| compound | space group | method | result |
|---|---|---|---|
| Ba<sub>2</sub>TiGeO<sub>6</sub> | Fm-3m, cubic | rigid-ion Morse (force field) | compression modulus 175 GPa |
| Zn<sub>6</sub>S<sub>2</sub>Te<sub>3</sub>Se | Cm, monoclinic | r²SCAN | transverse wave speed c<sub>T</sub> in a polycrystalline solid 2.326 km s⁻¹; θ<sub>D</sub> from elastic constants 266.2 K |